Simulation summary

With Boltzmann equation in r2SCAN, we obtain for MgGa2SnN4 in I-42m a relative coherence contribution to the lattice thermal conductivity at room temperature (BTE, r2SCAN) of 0.00 %, a highest-to-lowest directional ratio of lattice thermal conductivity κ_l at room temperature obtained by solving the BTE with r2SCAN force constants of 1.03, a r2SCAN phonon thermal conductivity κ_ph in the direction of poorest heat conduction at room temperature of 68.0 W/m-K, an average relative linewidth ⟨Γ/ω⟩ at room temperature from the r2SCAN phonon Boltzmann equation of 0.40 % and an average lattice thermal conductivity at room temperature from the Boltzmann transport equation with r2SCAN of 68.24 W/m-K.

Calculations on Zn2SiTe4 in I-42m, tetragonal with Boltzmann equation in r2SCAN yield a relative coherence contribution to the lattice thermal conductivity at room temperature (BTE, r2SCAN) of 1.08 %, a highest-to-lowest directional ratio of lattice thermal conductivity κ_l at room temperature obtained by solving the BTE with r2SCAN force constants of 1.48, a lattice contribution to the thermal conductivity along the least conducting axis at room temperature, calculated by solving the BTE with the r²SCAN functional of 4.71 W/m-K, a mean relative phonon linewidth at room temperature (r2SCAN) of 1.0 % and an average lattice thermal conductivity at room temperature from the Boltzmann transport equation with r2SCAN of 5.45 W/m-K.

Calculations on 2H-AlN with Boltzmann equation in r2SCAN yield a relative coherence contribution to the lattice thermal conductivity at room temperature (BTE, r2SCAN) of 0.00 %, a highest-to-lowest directional ratio of lattice thermal conductivity κ_l at room temperature obtained by solving the BTE with r2SCAN force constants of 1.12, a r2SCAN phonon thermal conductivity κ_ph in the direction of poorest heat conduction at room temperature of 311.6 W/m-K, an average relative linewidth ⟨Γ/ω⟩ at room temperature from the r2SCAN phonon Boltzmann equation of 0.20 % and an average lattice thermal conductivity at room temperature from the Boltzmann transport equation with r2SCAN of 336.94 W/m-K. In the lab, it shows a thermal conductivity of 180 W/(m K) (wurtzite, ceramic).

With Boltzmann equation in r2SCAN, we obtain for CaGa2S4 in P21/c, monoclinic a relative coherence contribution to the lattice thermal conductivity at room temperature (BTE, r2SCAN) of 18.46 % and a mean relative phonon linewidth at room temperature (r2SCAN) of 1.9 %.

With Boltzmann equation in r2SCAN, we obtain for Th3N4 in R-3m, rhombohedral a relative coherence contribution to the lattice thermal conductivity at room temperature (BTE, r2SCAN) of 6.00 %, a highest-to-lowest directional ratio of lattice thermal conductivity κ_l at room temperature obtained by solving the BTE with r2SCAN force constants of 1.30, a lattice contribution to the thermal conductivity along the least conducting axis at room temperature, calculated by solving the BTE with the r²SCAN functional of 4.57 W/m-K, a mean relative phonon linewidth at room temperature (r2SCAN) of 3.3 % and a lattice thermal conductivity (κ_xx + κ_yy + κ_zz)/3 at room temperature in r2SCAN of 5.49 W/m-K.

Calculations on RuTe2 in Pa-3, cubic with Boltzmann equation in r2SCAN yield a relative coherence contribution to the lattice thermal conductivity at room temperature (BTE, r2SCAN) of 2.00 %, a highest-to-lowest directional ratio of lattice thermal conductivity κ_l at room temperature obtained by solving the BTE with r2SCAN force constants of 1.00, a lattice contribution to the thermal conductivity along the least conducting axis at room temperature, calculated by solving the BTE with the r²SCAN functional of 16.97 W/m-K, an average relative linewidth ⟨Γ/ω⟩ at room temperature from the r2SCAN phonon Boltzmann equation of 0.20 % and a lattice thermal conductivity (κ_xx + κ_yy + κ_zz)/3 at room temperature in r2SCAN of 17.0 W/m-K.

With Boltzmann equation in r2SCAN, we obtain for Cu2SnSe2S in Cmc21, orthorhombic a relative coherence contribution to the lattice thermal conductivity at room temperature (BTE, r2SCAN) of 2.26 % and a mean relative phonon linewidth at room temperature (r2SCAN) of 3.5 %.

Calculations on MgS2O7 in P-1 with Boltzmann equation in r2SCAN yield a relative coherence contribution to the lattice thermal conductivity at room temperature (BTE, r2SCAN) of 19.08 %, a highest-to-lowest directional ratio of lattice thermal conductivity κ_l at room temperature obtained by solving the BTE with r2SCAN force constants of 1.84, a lattice contribution to the thermal conductivity along the least conducting axis at room temperature, calculated by solving the BTE with the r²SCAN functional of 1.32 W/m-K, an average relative linewidth ⟨Γ/ω⟩ at room temperature from the r2SCAN phonon Boltzmann equation of 3.63 % and a lattice thermal conductivity (κ_xx + κ_yy + κ_zz)/3 at room temperature in r2SCAN of 1.8 W/m-K.

Calculations on cubic BAs in F-43m, cubic with Boltzmann equation in r2SCAN yield a relative coherence contribution to the lattice thermal conductivity at room temperature (BTE, r2SCAN) of 0.04 %, a highest-to-lowest directional ratio of lattice thermal conductivity κ_l at room temperature obtained by solving the BTE with r2SCAN force constants of 1.00, a lattice contribution to the thermal conductivity along the least conducting axis at room temperature, calculated by solving the BTE with the r²SCAN functional of 1408.43 W/m-K, a mean relative phonon linewidth at room temperature (r2SCAN) of 0.0 % and a lattice thermal conductivity (κ_xx + κ_yy + κ_zz)/3 at room temperature in r2SCAN of 1408.43 W/m-K. As measured, it has a thermal conductivity of 1300 W/(m K) (zincblende, single crystal, 298 K).

With Boltzmann equation in r2SCAN+rVV10, we obtain for Sr2CuGaO3S in P4/nmm, tetragonal a relative coherence contribution to the lattice thermal conductivity at room temperature (BTE, r2SCAN) of 10.71 %, a highest-to-lowest directional ratio of lattice thermal conductivity κ_l at room temperature obtained by solving the BTE with r2SCAN force constants of 2.36, a lattice contribution to the thermal conductivity along the least conducting axis at room temperature, calculated by solving the BTE with the r²SCAN functional of 1.71 W/m-K, an average relative linewidth ⟨Γ/ω⟩ at room temperature from the r2SCAN phonon Boltzmann equation of 4.17 % and an average lattice thermal conductivity at room temperature from the Boltzmann transport equation with r2SCAN of 3.25 W/m-K.

With Boltzmann equation in r2SCAN, we obtain for CdZn2S3 in Cc, monoclinic a relative coherence contribution to the lattice thermal conductivity at room temperature (BTE, r2SCAN) of 1.00 %, a highest-to-lowest directional ratio of lattice thermal conductivity κ_l at room temperature obtained by solving the BTE with r2SCAN force constants of 1.15, a lattice contribution to the thermal conductivity along the least conducting axis at room temperature, calculated by solving the BTE with the r²SCAN functional of 9.73 W/m-K, an average relative linewidth ⟨Γ/ω⟩ at room temperature from the r2SCAN phonon Boltzmann equation of 1.40 % and a lattice thermal conductivity (κ_xx + κ_yy + κ_zz)/3 at room temperature in r2SCAN of 10.4 W/m-K.

With Boltzmann equation in r2SCAN, we obtain for Mg2ScSbO6 in R3, rhombohedral a relative coherence contribution to the lattice thermal conductivity at room temperature (BTE, r2SCAN) of 2.46 %, a highest-to-lowest directional ratio of lattice thermal conductivity κ_l at room temperature obtained by solving the BTE with r2SCAN force constants of 1.03, a lattice contribution to the thermal conductivity along the least conducting axis at room temperature, calculated by solving the BTE with the r²SCAN functional of 11.76 W/m-K, an average relative linewidth ⟨Γ/ω⟩ at room temperature from the r2SCAN phonon Boltzmann equation of 1.12 % and a lattice thermal conductivity (κ_xx + κ_yy + κ_zz)/3 at room temperature in r2SCAN of 11.99 W/m-K.

Calculations on ZrSnO4 in Cmmm, orthorhombic with Boltzmann equation in r2SCAN yield a relative coherence contribution to the lattice thermal conductivity at room temperature (BTE, r2SCAN) of 1.23 %, a highest-to-lowest directional ratio of lattice thermal conductivity κ_l at room temperature obtained by solving the BTE with r2SCAN force constants of 1.62, a lattice contribution to the thermal conductivity along the least conducting axis at room temperature, calculated by solving the BTE with the r²SCAN functional of 24.23 W/m-K, an average relative linewidth ⟨Γ/ω⟩ at room temperature from the r2SCAN phonon Boltzmann equation of 1.28 % and a lattice thermal conductivity (κ_xx + κ_yy + κ_zz)/3 at room temperature in r2SCAN of 29.8 W/m-K.

With Boltzmann equation in r2SCAN, we obtain for Ca3Ga2N4 in C2/c a relative coherence contribution to the lattice thermal conductivity at room temperature (BTE, r2SCAN) of 11.45 %, a highest-to-lowest directional ratio of lattice thermal conductivity κ_l at room temperature obtained by solving the BTE with r2SCAN force constants of 1.43, a lattice contribution to the thermal conductivity along the least conducting axis at room temperature, calculated by solving the BTE with the r²SCAN functional of 3.98 W/m-K, an average relative linewidth ⟨Γ/ω⟩ at room temperature from the r2SCAN phonon Boltzmann equation of 2.32 %, an average lattice thermal conductivity at room temperature from the Boltzmann transport equation with r2SCAN of 4.70 W/m-K and an isotropically averaged lattice contribution to the thermal conductivity for a crystallite size of 20 nm at room temperature (DFT, r2SCAN) of 2.33 W/m-K.

Calculations on BeCdSn2As4 in I-42m with Boltzmann equation in r2SCAN+rVV10 yield a relative coherence contribution to the lattice thermal conductivity at room temperature (BTE, r2SCAN) of 0.51 %, a highest-to-lowest directional ratio of lattice thermal conductivity κ_l at room temperature obtained by solving the BTE with r2SCAN force constants of 1.29, a lattice contribution to the thermal conductivity along the least conducting axis at room temperature, calculated by solving the BTE with the r²SCAN functional of 11.64 W/m-K, an average relative linewidth ⟨Γ/ω⟩ at room temperature from the r2SCAN phonon Boltzmann equation of 0.55 % and an average κ_lat (r2SCAN+vdW, 300 K) of 13.9 W/m-K.

Calculations on CdGeAsP in I212121, orthorhombic with Boltzmann equation in r2SCAN yield a relative coherence contribution to the lattice thermal conductivity at room temperature (BTE, r2SCAN) of 0.75 %, a highest-to-lowest directional ratio of lattice thermal conductivity κ_l at room temperature obtained by solving the BTE with r2SCAN force constants of 1.10, a lattice contribution to the thermal conductivity along the least conducting axis at room temperature, calculated by solving the BTE with the r²SCAN functional of 7.91 W/m-K, an average relative linewidth ⟨Γ/ω⟩ at room temperature from the r2SCAN phonon Boltzmann equation of 1.04 % and an average lattice thermal conductivity at room temperature from the Boltzmann transport equation with r2SCAN of 8.31 W/m-K.